[DFT-PBEsol] AuAgPdSn (space group P3m1): theoretical density = 10.85 g/cm3, avg. NN distance r_NN = 2.707 Å, lattice parameter a = 4.130 Å, lattice parameter c = 5.491 Å, mean Ag-site bond distance (CN = 8) = 2.771 Å
[DFT-PBEsol] face-centered cubic Ag: theoretical density = 10.78 g/cm3, avg. NN distance r_NN = 2.864 Å, lattice parameter a = 4.051 Å, mean Ag-site bond distance (CN = 12) = 2.864 Å; vs expt.: density = 10.5 g/cm³ (pure), a = 4.09 Å (fcc, in calcined multiphase oxide composite powder, XRD Rietveld refinement)
[PBE+D3(BJ)] ZrSnS₃Se (space group #156): theoretical density = 4.691 g/cm3, avg. NN distance r_NN = 2.591 Å, lattice parameter a = 3.678 Å, lattice parameter c = 11.64 Å, mean Zr-site bond distance (CN = 6) = 2.620 Å
[DFT-PBEsol] VNiSi (space group F-43m): theoretical density = 5.744 g/cm3, avg. NN distance r_NN = 2.347 Å, lattice parameter a = 5.420 Å, mean V-site bond distance (CN = 4) = 2.347 Å
[PBE+D3(BJ)] TiSSe (space group P3m1): theoretical density = 4.554 g/cm3, avg. NN distance r_NN = 2.449 Å, lattice parameter a = 3.416 Å, lattice parameter c = 5.734 Å, mean Ti-site bond distance (CN = 6) = 2.476 Å
[DFT-PBEsol] ZnSnN₂ (zinc tin nitride) (space group #156): theoretical density = 6.549 g/cm3, avg. NN distance r_NN = 2.035 Å, lattice parameter a = 3.375 Å, lattice parameter c = 5.452 Å, mean distance between the Sn site and its first-shell neighbors = 2.018 Å
[DFT-PBE] LuAlO3 (space group C2/m): theoretical density = 7.208 g/cm3, avg. NN distance r_NN = 1.961 Å, lattice parameter a = 11.23 Å, lattice parameter b = 3.128 Å, lattice parameter c = 6.785 Å, cell angle beta (conventional cell) = 105.0 deg; vs expt.: LuAlO3 (perovskite, Pnma): density = 8.3 g/cm³ (single crystal, Ce-activated)
[DFT-PBE] NaSbSe₂ (space group #13): theoretical density = 4.471 g/cm3, avg. NN distance r_NN = 2.728 Å, lattice parameter a = 6.115 Å, lattice parameter b = 6.095 Å, lattice parameter c = 13.28 Å, cell angle beta (conventional cell) = 114.7 deg; vs expt.: NaSbSe2 (β, NaCl type, high-temperature modification, Fm-3m): density = 4.73 g/cm³ (X-ray density)
[rev-vdW-DF2] ScBN₂ (space group #187): theoretical density = 2.456 g/cm3, avg. NN distance r_NN = 1.828 Å, lattice parameter a = 3.166 Å, lattice parameter c = 6.527 Å, mean Sc-site bond distance (CN = 3) = 1.828 Å
[DFT-PBEsol] B2 RuAl, +2.4% biaxial strain in the (001) plane: theoretical density = 7.856 g/cm3, avg. NN distance r_NN = 2.601 Å, shortest Al–neighbor distance in the first coordination shell = 2.601 Å, first-shell Al bond distance (max.) = 2.601 Å, ε_zz (z normal to the (001) plane) = -2.080 %; vs expt.: unstrained RuAl (CsCl type (B2), Pm-3m): density = 7.87 g/cm³ (theoretical density)
[DFT-PBEsol] ZrTe₂ (zirconium telluride) (space group #227): theoretical density = 6.438 g/cm3, avg. NN distance r_NN = 2.885 Å, lattice parameter a = 11.27 Å, mean Zr-site bond distance (CN = 6) = 2.885 Å; vs expt.: ZrTe2 (P-3m1): density = 6.38 g/cm³
[DFT-PBEsol] omega-Ta: theoretical density = 16.69 g/cm3, avg. NN distance r_NN = 2.699 Å, lattice parameter a = 4.808 Å, lattice parameter c = 2.699 Å, minimum Ta–neighbor distance d_min = 2.699 Å; vs expt.: Ta (Im-3m): density = 16.654 g/cm³ (at STP)
[DFT-PBEsol] HfNbTiN₃ (hafnium niobium titanium nitride) (space group #156): theoretical density = 9.613 g/cm3, avg. NN distance r_NN = 2.164 Å, lattice parameter a = 3.091 Å, lattice parameter c = 7.543 Å, mean Nb-site bond distance (CN = 6) = 2.207 Å
[DFT (LDA)] V₆AsN₂ (space group #149): theoretical density = 6.413 g/cm3, avg. NN distance r_NN = 2.013 Å, lattice parameter a = 5.219 Å, lattice parameter c = 4.484 Å, mean As-site bond distance (CN = 6) = 2.314 Å
[DFT (LDA)] Ir₇Ge₂Si₂ (space group #156): theoretical density = 15.90 g/cm3, avg. NN distance r_NN = 2.428 Å, lattice parameter a = 4.046 Å, lattice parameter c = 11.40 Å, mean distance between the Ir site and its first-shell neighbors = 2.736 Å
[DFT-PBEsol] MgZn₄Se₂Te₃ (space group #119): theoretical density = 5.194 g/cm3, avg. NN distance r_NN = 2.559 Å, lattice parameter a = 4.226 Å, lattice parameter c = 29.59 Å, mean Zn-site bond distance (CN = 4) = 2.583 Å
[DFT-PBE] IrCoNi₂Si₈ (iridium cobalt nickel silicide) (space group #8): theoretical density = 5.966 g/cm3, avg. NN distance r_NN = 2.338 Å, lattice parameter a = 12.88 Å, lattice parameter b = 3.868 Å, lattice parameter c = 6.729 Å, cell angle beta (conventional cell) = 99.77 deg
[DFT-PBEsol] HfZr₃S₈ (hafnium zirconium sulfide) (space group #215): theoretical density = 4.921 g/cm3, avg. NN distance r_NN = 2.520 Å, lattice parameter a = 6.207 Å, mean S-site bond distance (CN = 2) = 2.595 Å
[DFT-PBEsol] cubic BaZrO₃ (space group #221), at 8 GPa, started as R3m: theoretical density = 6.524 g/cm3, avg. NN distance r_NN = 2.235 Å, minimum Zr–neighbor distance d_min = 2.064 Å; vs expt.: BaZrO3 (cubic, Pm-3m) at ambient pressure: density = 6.26 g/cm³ (theoretical (X-ray) density)
[DFT-PBEsol] ZnAuInO₄ (zinc gold indium oxide) (space group #160): theoretical density = 8.084 g/cm3, avg. NN distance r_NN = 2.076 Å, lattice parameter a = 3.526 Å, lattice parameter c = 25.25 Å, mean In-site bond distance (CN = 5) = 2.097 Å
[DFT-PBE] K₂Ca₂AsSb (space group #99): theoretical density = 2.676 g/cm3, avg. NN distance r_NN = 3.174 Å, lattice parameter a = 5.230 Å, lattice parameter c = 8.055 Å, mean distance between the K site and its first-shell neighbors = 3.773 Å
[PBE+D3(BJ)] TaSn₂Se₆ (tantalum tin selenide) (space group #164): theoretical density = 6.856 g/cm3, avg. NN distance r_NN = 2.676 Å, lattice parameter a = 3.705 Å, lattice parameter c = 18.18 Å, mean Ta-site bond distance (CN = 6) = 2.644 Å
[DFT-r2SCAN] Al₂B₃As₅ (space group #160): theoretical density = 4.445 g/cm3, avg. NN distance r_NN = 2.164 Å, lattice parameter a = 3.625 Å, lattice parameter c = 45.41 Å, mean distance between the As site and its first-shell neighbors = 2.226 Å
[DFT-PBEsol] Pb₂SnTiO₆ (lead tin titanium oxide) (space group #160): theoretical density = 8.673 g/cm3, avg. NN distance r_NN = 2.070 Å, lattice parameter a = 5.666 Å, lattice parameter c = 13.99 Å, minimum Pb–neighbor distance d_min = 2.463 Å